| Crystal | Case | Method | Result | expt. |
|---|---|---|---|---|
| PtNiGe₂ | (010) slab, ~11 Å thick, indexed on the ordered crystal's axes | r2SCAN+SOC | electronic density of states near the Fermi level (within about 0.2 eV) 0.356 states/eV per atom | - |
| fcc Ru | (111) facet, d_slab = 13.0 Å | GGA-PBEsol | calculated band gap 0.00 eV | bulk Ru (phase not stated): band gap = 0 eV (a metal, no gap) |